First-principles data

Within HSE06+D3, ZnAlNOF6 (space group #46) is found to have a formation enthalpy of -2.4 eV/atom.
Within r2SCAN, KSrSi2O6 (space group #225) is found to have a formation enthalpy of -2.5 eV/atom.
Experiment gives ZnSe (F-43m) a formation enthalpy of -163.2 kJ/mol, or -0.8457 eV/atom (298 K). wurtzite ZnSe (space group P63mc) was studied in HSE06, where its formation enthalpy equals -0.9 eV/atom.
AgSi2AsP2 (space group #9) was studied in r2SCAN, where its formation enthalpy equals -0.1 eV/atom.
Within r2SCAN, B2 TaMo is found to have a formation enthalpy of -0.2 eV/atom.
Within r2SCAN, Ho8Bi3O8Te (space group P4/mmm) is found to have a formation enthalpy of -3.1 eV/atom.
Sn5PoTe4 (space group #160) was studied in r2SCAN+rVV10, where its formation enthalpy equals -0.3 eV/atom.
Mg3As2Te2Se4 (space group #166) was studied in r2SCAN+rVV10, where its formation enthalpy equals -0.8 eV/atom.
Within r2SCAN, Li3BaYCd2Sb4 (space group #11) is found to have a formation enthalpy of -0.9 eV/atom.
Within PBEsol, MnFeAl4N6 (space group #160) is found to have a formation enthalpy of -1.0 eV/atom.
MoOs3B4 (space group P-6m2) was studied in r2SCAN, where its formation enthalpy equals -0.2 eV/atom.
Cs2Cu2GeO4 (space group #70) was studied in r2SCAN+U, where its formation enthalpy equals -1.4 eV/atom.
ordered ZnI2.5Cl0.5 (space group #11) was studied in r2SCANh, where its formation enthalpy equals -0.7 eV/atom.
MgThV2O8 (space group #4) was studied in r2SCAN+U, where its formation enthalpy equals -3.0 eV/atom.
Within r2SCAN, Mg2Ni4Cr3Mo3O24 (space group Amm2) is found to have a formation enthalpy of -1.9 eV/atom.
Within r2SCAN+U, BiMnTiO5 (space group Pbam) is found to have a formation enthalpy of -2.3 eV/atom.